Computed values

Task: estimate the r2SCAN+rVV10//rev-vdW-DF2 result for N₂H₄* → 2 NH₂* on acac-precovered Ir(211) (1.6 acac/nm²) (1.82 nm² cell, acac: acetylacetonate) (remark: the same calculation in rev-vdW-DF2 missed its lab check on clean surfaces' barriers; the layer has a lower arrangement that the search missed; the layer rearranges into a higher form than its reference, and a lower one may exist; the search may have missed a lower arrangement of the layer; the clean surface's cell may differ in width).
Answer: change in transition-state energy from the clean surface, with both energies relative to the gas 0.18 eV

Q: What does DFT (r2SCAN) give for a Ga atom (bonded to 4 O; 3.61 Å from the defect) at an O vacancy holding two H (charge +2; as one H on metal and a hydroxyl; the missing O was bonded to 1 In and 2 Ga; nearest metals Ga at 1.8 Å, Ga at 1.9 Å, In at 2.5 Å, Ga at 3.2 Å and Ga at 3.6 Å) in amorphous In-Ga-O with In:Ga = 1:5 (remark: such values missed their lab check; a learned potential made the glass)?
A: The C_Q(⁷¹Ga) is 24.9 MHz and the electric field gradient asymmetry parameter is 0.36.